DFT results

At the r²SCAN level, Ga7P3AsSb3 [Imm2] shows a density of states within about 0.4 eV of the Fermi level of 0.413 states/eV per atom.
At the AM05 level, Cr2NbVO8 [P2/m] shows a density of states within about 0.4 eV of the Fermi level of 0.328 states/eV per atom, a spin polarisation near the Fermi level of 89.75 % and a largest spin moment on one atom of 2.333 μB.
According to HSE, Zn4Ag4ScYSr2 [C2/m] has a density of states within about 0.4 eV of the Fermi level of 0.645 states/eV per atom.
According to LDA, C4N5S3 [P-1] has a density of states within about 0.4 eV of the Fermi level of 0.184 states/eV per atom.
At the GGA-PBEsol level, CrNbHf4N6 [Amm2] shows a density of states within about 0.4 eV of the Fermi level of 0.402 states/eV per atom, a shear modulus (Hill average) of 138.5 GPa, a Young's modulus (Hill average) of 351.1 GPa, a Poisson's ratio (Hill average) of 0.267, a longitudinal speed of sound in a polycrystal of 6.058 km/s and a transverse speed of sound in a polycrystal of 3.415 km/s.
At the rSCAN level, AgPt2 [Cmcm] shows a density of states within about 0.4 eV of the Fermi level of 0.938 states/eV per atom.
According to PBEsol+SOC, ZnMn [P4/mmm] (spins parallel) has a density of states within about 0.4 eV of the Fermi level of 0.756 states/eV per atom, a largest spin moment on one atom of 2.798 μB and a largest orbital moment on one atom, in size of 0.006 μB. Experiment gives Mn0.50Zn0.50 (alloy, β1, CsCl type, Pm-3m) an ordered moment of 3.4 μB (for Mn, canted, total Mn moment, neutron diffraction).
At the LDA level, KPtAu3C6N6 [P312] (remark: doubtful: a missing or small moment may come from starting with too little spin, or none) shows a density of states within about 0.4 eV of the Fermi level of 0.334 states/eV per atom.
At the r²SCAN level, RhCr [Amm2] shows a density of states within about 0.4 eV of the Fermi level of 0.833 states/eV per atom, a shear modulus (Hill average) of 114.4 GPa, a Young's modulus (Hill average) of 301.7 GPa, a Poisson's ratio (Hill average) of 0.318, a longitudinal speed of sound in a polycrystal of 6.500 km/s and a transverse speed of sound in a polycrystal of 3.355 km/s.
According to GGA-PBEsol, Ni9Ir2Cr [P4/mmm] (on the lattice of CrFe2Ni9) has a density of states within about 0.4 eV of the Fermi level of 1.507 states/eV per atom, a spin polarisation near the Fermi level of 12.16 %, a shear modulus (Hill average) of 134.2 GPa, a Young's modulus (Hill average) of 352.7 GPa, an elastic constant C11 of 431.3 GPa and an elastic constant C12 of 268.3 GPa.
At the GGA-PBEsol level, Sn2In4Ag2Au3Cu [Fmm2] (remark: doubtful) shows a density of states within about 0.4 eV of the Fermi level of 0.393 states/eV per atom.
At the GGA-PBEsol level, MoHf2SiC4 [P3m1] (P3m1 order with 10% unlike pairs) shows a density of states within about 0.4 eV of the Fermi level of 0.280 states/eV per atom and an energy relative to the P3m1 order with 40% unlike pairs of 4.578 meV/atom.